Computed values

Calculations on a Nb(Te) center (site 2 of 2) in weberite-type Ag2Te2O7 (1 in 8) with DFT-PBEsol yield a density of states within about 0.4 eV of the Fermi energy of 0.341 states/eV per atom.
With r2SCAN+SOC, we obtain for HfPtNiZn (F-43m, No. 216) a density of states within about 0.4 eV of the Fermi energy of 0.561 states/eV per atom.